First-principles data

DFT-PBEsol predicts that IST (In3SbTe2) (No. 12) has a unit-cell edge length a of 7.473 Å, a cell length b of 12.94 Å and a c-axis length of 4.330 Å.
DFT (LDA) predicts that a (010)-oriented Pb3SnSe2Te2 surface (No. 8) (11.0 Å film) has an electron affinity χ of 4.24 eV.
DFT-PBEsol predicts that the iron aluminum germanide FeAl6Ge2 (No. 189) has a DOS within ~0.2 eV of EF of 0.288 states/eV per atom, a GH of 52.83 GPa, a Hill-averaged Young's modulus of 133.4 GPa, a single-crystal elastic constant C11 of 175.5 GPa, a single-crystal elastic constant C12 of 66.80 GPa and a single-crystal elastic constant C13 of 52.74 GPa.
DFT (LDA) predicts that AlB2-type gadolinium diboride has a DOS within ~0.2 eV of EF of 0.413 states/eV per atom, an average Fermi velocity of 5.289 10⁵ m/s, a spin polarization ratio near the Fermi energy of -35.27 % and a maximum spin magnetic moment on a single atom of 7.272 Bohr magnetons.
r²SCAN+SOC gives a substitutional zirconium impurity at the yttrium site in yttrium platinum antimonide Y2Pt9Sb (No. 123) (1 in 4) a ΔE_sub of -0.29 eV.
DFT-HSE06 predicts that a (010) slab of gold silver antimonide Au2Ag6Sb (No. 71) (8.7 Å film) has a DOS within ~0.2 eV of EF of 0.242 states/eV per atom.
DFT-r2SCAN predicts that a (010) slab of gold tin antimonide AuSn3Sb (No. 14) (4.5 Å film) has a work function φ of 4.47 eV.
AM05 predicts that a substitutional cobalt impurity at the zinc site (4-fold site) in Sr-Au-Zn-Ga compound Sr2Au4Zn3Ga (No. 21) (1 in 9) has a DOS within ~0.4 eV of EF of 0.502 states/eV per atom, a spin polarization ratio near the Fermi energy of -16.05 %, a cell spin magnetic moment of 1.28 Bohr magnetons and a maximum spin magnetic moment on a single atom of 1.511 Bohr magnetons.
MACE-MPA-0 (machine-learned potential) predicts that the (010) surface of K2W2O7 (P21/c) (13.7 Å film) (remark: doubtful) has a surface energy of 0.25 J m⁻².
DFT-PBEsol gives a substitutional lanthanum impurity at the uranium site in U-Ni compound UNi2 (No. 194) (1 in 12) a spin polarization ratio near the Fermi energy of 24.22 %.
DFT-r2SCAN predicts that MgMo4Ir5 (P4/mmm) has a unit-cell edge length a of 2.786 Å and a c-axis length of 19.05 Å.
DFT-HSE06 predicts that the W-Ru-Zn compound WRu2Zn (No. 225) has a DOS within ~0.2 eV of EF of 0.064 states/eV per atom.
DFT-r2SCAN predicts that a neutral vacancy on the gold sublattice in A15 Nb3Au (32-atom cell, Au-rich) has a formation energy E_f of 3.59 eV.
AM05 gives a substitutional germanium impurity at the oxygen site (site 3 of 3) in calcium metavanadate (CaV2O6) (No. 12) (1 in 18) (remark: doubtful: it includes the strain energy of another functional's geometry) a ΔE_sub of 5.82 eV.
DFT-r2SCAN gives a (110) slab of Ag-In compound Ag13In2 (No. 2) (7.8 Å film) a mean NN distance of 2.832 Å, a distance between the top and bottom atomic planes of the slab of 6.954 Å and a shortest interatomic distance of 2.812 Å.
DFT (LDA) gives the vanadium silver telluride V4AgTe8 (No. 119) a DOS within ~0.4 eV of EF of 0.585 states/eV per atom, a spin polarization ratio near the Fermi energy of 21.12 % and a maximum spin magnetic moment on a single atom of 1.889 Bohr magnetons.